Calculated properties

[r²SCAN ΔSCF] InGaZnO4 (P2/m), Mg on Zn's site next to W on In's site, Ga and Zn ordered in rows, charge +3, on the In site with 6 O at 2.15 to 2.21 Å, atom: O with 1 W at 1.88 Å, 1 Mg at 2.09 Å and 1 In at 2.32 Å, 1.9 Å from the defect (remark: such values missed their lab check): O 1s XPS chemical shift vs. the equivalent site in the defect-free crystal = 1.59 eV, O 1s core-level binding energy shift relative to the average over O sites in the perfect crystal = 1.35 eV, initial-state O 1s binding-energy shift with respect to the corresponding site in the pristine crystal = 1.72 eV, ΔEB(O 1s) due to final-state effects (vs. the same site in the pristine host) = -0.13 eV